{"compound": "rhombohedral Sn2SSe", "space_group": "R-3m", "system": "bromine substituting for selenium, 1/7 substitution", "method": "LDA", "remark": "doubtful", "substitutional energy [eV]": 0.05}
{"compound": "HgZnSe2", "space_group": "P3m1", "system": "Ga substituting for Zn (site 2 of 2), 1 in 8", "method": "PBE", "substitutional energy [eV]": 0.67}
{"compound": "Hf2Te3S3", "system": "iodine substituting for tellurium (site 3 of 3) in a sheet, at an equibiaxial in-plane strain of +1%, 1 of every 12 replaced", "method": "PBE", "remark": "doubtful: it includes the strain energy of another functional's geometry", "substitutional energy [eV]": -0.02}
{"compound": "rhombohedral HfNbCN", "space_group": "R3m", "system": "molybdenum substituting for hafnium, 1/7 substitution", "method": "LDA", "substitutional energy [eV]": 2.72}
{"compound": "CdZnO2", "space_group": "R3m", "system": "As substituting for O (next to 3 Cd and 1 Zn), 1 in 14", "method": "MACE-MPA-0 (machine-learned potential)", "substitutional energy [eV]": 4.12}
{"compound": "MgCd5Se5Te", "space_group": "Cm", "system": "Zn substituting for Cd (site 2 of 5), 1 in 15", "method": "SevenNet-0+D3(BJ) (machine-learned potential)", "substitutional energy [eV]": -0.11}
{"compound": "orthorhombic SnSiO4", "space_group": "Cmmm", "system": "bismuth substituting for tin, +2% biaxial strain in the (001) plane ({001} in the parent tetragonal cell), 1/4 doping", "method": "MACE-MPA-0 (machine-learned potential)", "substitutional energy [eV]": 3.07}
{"compound": "cubic strontium disilicide", "space_group": "P4332", "system": "aluminum substituting for silicon, 1/16 substitution", "method": "PBE", "remark": "doubtful: it includes the strain energy of another functional's geometry", "substitutional energy [eV]": 0.09}
{"compound": "trigonal ScGe2SbTe5", "space_group": "P3m1", "system": "hafnium substituting for scandium, 1/4 substitution", "method": "rSCAN", "remark": "doubtful: it includes the strain energy of another functional's geometry", "substitutional energy [eV]": 1.47}
{"compound": "cubic ruthenium metal", "space_group": "Fm-3m", "system": "cobalt substitutional, 1/27 substitution", "method": "PBEsol", "substitutional energy [eV]": 0.26}
{"compound": "antimony sulfide", "system": "tin substituting for antimony (3-fold site) in a sheet, 1/12 substitution", "method": "MACE-MPA-0 (machine-learned potential)", "substitutional energy [eV]": -0.13}
{"compound": "NaLaZr2O6", "space_group": "Imm2", "system": "N substituting for O (site 2 of 3), 1 in 18", "method": "MACE-MPA-0 (machine-learned potential)", "substitutional energy [eV]": 4.80}
{"compound": "rhombohedral Ru4GeSi3", "space_group": "R3", "system": "iridium substituting for ruthenium (next to 1 Ge, 6 Ru and 6 Si), 1/16 substitution", "method": "rev-vdW-DF2", "remark": "doubtful: it includes the strain energy of another functional's geometry", "substitutional energy [eV]": 0.20}
{"compound": "monoclinic MgZnO2", "space_group": "Pm", "system": "lithium substituting for zinc (site 1 of 3), 1/6 substitution", "method": "PBE", "substitutional energy [eV]": 0.02}
{"compound": "stishovite (silicon dioxide)", "system": "boron substituting for silicon, 1/8 substitution", "method": "PET-OMat-S+D3(BJ) (machine-learned potential)", "substitutional energy [eV]": 5.19}
{"compound": "rhombohedral NiFeSb", "space_group": "R3m", "system": "cobalt substituting for nickel, 1/8 substitution", "method": "PBEsol", "substitutional energy [eV]": 0.07}
{"compound": "rhombohedral InAlAsSb", "space_group": "R3m", "system": "phosphorus substituting for arsenic, 1/7 substitution", "method": "PBE", "remark": "doubtful: it includes the strain energy of another functional's geometry", "substitutional energy [eV]": 0.05}
{"compound": "trigonal HfMoC2", "space_group": "P-3m1", "system": "zirconium substituting for hafnium, 1/9 substitution", "method": "r²SCAN", "substitutional energy [eV]": 0.24}
{"compound": "monoclinic titanium aluminide", "space_group": "C2/m", "system": "magnesium substituting for titanium, 1/18 substitution", "method": "r²SCAN", "substitutional energy [eV]": 1.01}
{"compound": "NbCoTe2", "system": "nickel substituting for cobalt in a sheet, 1/8 substitution", "method": "PBE", "remark": "doubtful: it includes the strain energy of another functional's geometry", "substitutional energy [eV]": -0.55}
{"compound": "CuPt-ordered InGaP2", "system": "silicon substituting for phosphorus (next to 1 P), 1/14 substitution", "method": "PET-OMAD-S+D3(BJ) (machine-learned potential)", "substitutional energy [eV]": 1.04}
{"compound": "cubic Sn7Ge", "space_group": "P-43m", "system": "phosphorus substituting for germanium, 1/4 substitution", "method": "r²SCAN", "substitutional energy [eV]": 0.48}
{"compound": "hexagonal WSeTe", "space_group": "P63mc", "system": "iodine substituting for tellurium, 1/8 substitution", "method": "PBE", "remark": "doubtful: it includes the strain energy of another functional's geometry", "substitutional energy [eV]": 1.39}
{"compound": "L11 silver antimony telluride", "system": "magnesium substituting for silver, 1/7 substitution", "method": "PBE", "substitutional energy [eV]": -1.14}
{"compound": "trigonal Ge2SbAlTe5", "space_group": "P3m1", "system": "bismuth substituting for tellurium (next to 6 Ge), 1/20 substitution", "method": "revTPSS", "remark": "doubtful: it includes the strain energy of another functional's geometry", "substitutional energy [eV]": 0.98}
{"compound": "tetragonal AlGaP2", "space_group": "P-4m2", "system": "selenium substituting for phosphorus, 1/16 substitution", "method": "PBEsol", "substitutional energy [eV]": 0.59}
{"compound": "trigonal Sc2Ge2S5", "space_group": "P-3m1", "system": "titanium substituting for scandium, 1/8 substitution", "method": "rev-vdW-DF2", "substitutional energy [eV]": 1.85}
{"compound": "trigonal BaZrP2O8", "space_group": "P-3m1", "system": "germanium substituting for phosphorus, 1/6 substitution", "method": "PET-OMat-S (machine-learned potential)", "substitutional energy [eV]": 4.38}
{"compound": "B33 ZrNi", "system": "tungsten substituting for zirconium, 1/12 substitution", "method": "optB88-vdW", "remark": "doubtful: it includes the strain energy of another functional's geometry", "substitutional energy [eV]": 1.78}
{"compound": "monoclinic InGaAl2O6", "space_group": "Cm", "system": "mercury substituting for aluminum (6-fold site), 1/6 substitution", "method": "PET-OMat-S (machine-learned potential)", "substitutional energy [eV]": 7.84}
{"compound": "cubic Ti4Co4SbAs3", "space_group": "P-43m", "system": "niobium substituting for titanium (site 1 of 2), 1/8 substitution", "method": "MACE-MPA-0 (machine-learned potential)", "substitutional energy [eV]": 1.00}
{"compound": "rhombohedral YRh3B", "space_group": "R-3m", "system": "zirconium substituting for yttrium, 1/7 substitution", "method": "PET-MAD-S 1.6 (machine-learned potential)", "substitutional energy [eV]": -0.17}